At the r2SCAN level, the Mn<sub>Ge</sub> defect (6-fold site) in Ge<sub>3</sub>N<sub>4</sub> (No. 141) (1 in 12) shows a ΔE<sub>sub</sub> of -1.15 eV.

According to PBEsol, Ti2Fe3Ge2 (R3m) has a lattice parameter a of 4.034 Å and a c of 19.36 Å.

At the PBEsol level, the Ag<sub>Ge</sub> defect in PdNiGe (No. 129) (1 in 8) shows a ΔE<sub>sub</sub> of 2.20 eV.

At the r2SCAN level, Te substituting for Bi in Sr3Bi2 (R-3) (8.33% Te) shows a total magnetic moment per cell of 0.993 μ_B and a maximum local spin moment of 0.047 μ_B.

According to r2SCAN, a 2D form of MgAl<sub>2</sub>Se<sub>4</sub> has an electron affinity of 3.30 eV.

According to PBEsol, the (100) face of Y<sub>4</sub>InSe<sub>3</sub> (No. 139) (5.8 Å film) (remark: doubtful) has an average DOS within approximately ±0.2 eV of the Fermi level of 0.434 states/eV per atom.

According to HSE06, V<sub>2</sub>Pd (No. 129) has an average DOS within approximately ±0.4 eV of the Fermi level of 0.644 states/eV per atom.

According to PET-OMat-S (machine-learned potential), Pd<sub>8</sub>CdGa<sub>3</sub> (No. 1) has a transverse wave speed c<sub>T</sub> in a polycrystalline solid of 1.737 km s⁻¹ and an elastic Debye temperature θ<sub>D</sub> of 233.7 K.

According to r2SCAN, F substituting for O (site 2 of 2) in Cs4O5At (I4) (1 in 15) has an average DOS within approximately ±0.4 eV of the Fermi level of 0.198 states/eV per atom.

At the r2SCAN level, the (110) face of Mg<sub>2</sub>Cr<sub>2</sub>O<sub>7</sub> (No. 12) (9.9 Å film) shows a mean nearest-neighbor separation of 1.732 Å, a separation of the film's two opposite outermost atomic planes of 9.322 Å and a shortest interatomic distance of 1.622 Å.

According to r2SCAN, the neutral V<sub>In</sub> defect (site 3 of 4) in In<sub>4</sub>Ga<sub>3</sub>As<sub>7</sub> (No. 1) (28-atom cell) has a mean outward relaxation of the nearest neighbours around the defect of -0.299 Å and a largest atomic shift in the host crystal of 0.383 Å.

At the r2SCAN+D3(BJ) level, the (010) surface of Zr2Ti3RuN6 (C2/m) (9.2 Å film) shows an E<sub>vac</sub> − E<sub>F</sub> of 2.99 eV.